{"compound": "Sn₃Ge₈Si", "space_group": "Cm", "system": "neutral native Sn interstitial, 36 atoms per supercell", "method": "DFT (r2SCAN)", "calculated energy separation between the highest filled and lowest empty states [eV]": 0.000}
{"compound": "SnZrS₃Se", "space_group": "Cm", "method": "optB88-vdW", "calculated energy separation between the highest filled and lowest empty states [eV]": 0.000}
{"compound": "škáchaite (CoCaC₂O₆)", "system": "neutral Co vacancy defect, 40 atoms per supercell", "method": "hybrid DFT (HSE06)", "calculated energy separation between the highest filled and lowest empty states [eV]": 0.455, "total magnetic moment per cell [Bohr magnetons]": 11, "largest local magnetic moment (spin contribution) [Bohr magnetons]": 3.208}
{"compound": "RaAg2SnSe4", "space_group": "I222", "system": "neutral Se-on-Sn antisite, 32-atom cell", "method": "DFT-PBEsol", "calculated energy separation between the highest filled and lowest empty states [eV]": 0.129}
{"compound": "PtCuF₆", "space_group": "P-1", "method": "B3LYP", "calculated energy separation between the highest filled and lowest empty states [eV]": 3.497, "largest local magnetic moment (spin contribution) [Bohr magnetons]": 0.829}
{"compound": "Al₃In₅P₇Sb", "space_group": "Pm", "system": "N-on-P substitution (site 7 of 7), 1 out of 14", "method": "DSH", "calculated energy separation between the highest filled and lowest empty states [eV]": 0.192}
{"compound": "chalcopyrite zinc tin diarsenide", "method": "LDA+U", "calculated energy separation between the highest filled and lowest empty states [eV]": 0.026}
{"compound": "SnGe9Si6", "space_group": "R3m", "system": "neutral Si vacancy (site 4 of 6), 48-atom cell", "method": "DFT (r2SCAN)", "remark": "doubtful: a label or description may not fit the structure that was computed", "calculated energy separation between the highest filled and lowest empty states [eV]": 0.000}
{"compound": "Cd₇MgO₈", "space_group": "P3m1", "system": "Cu-on-Cd substitution (site 1 of 3), 14.3% Cu doping", "method": "SCAN", "calculated energy separation between the highest filled and lowest empty states [eV]": 0.000}
{"compound": "BeZn4S3Te2", "space_group": "R3m", "system": "Ag substituting for Zn (site 3 of 4), 25% Ag", "method": "DFT (LDA)", "calculated energy separation between the highest filled and lowest empty states [eV]": 0.000}
{"compound": "BeCN₂", "space_group": "I-42d", "system": "Sb-on-Be substitution, 1 out of 12", "method": "hybrid DFT (HSE06)", "calculated energy separation between the highest filled and lowest empty states [eV]": 1.958, "total magnetic moment per cell [Bohr magnetons]": 1, "largest local magnetic moment (spin contribution) [Bohr magnetons]": 0.565}
{"compound": "HfCs₂BrI₅", "space_group": "I4mm", "system": "Sr-on-Cs substitution, 1 out of 8", "method": "hybrid DFT (HSE06)", "calculated energy separation between the highest filled and lowest empty states [eV]": 0.000}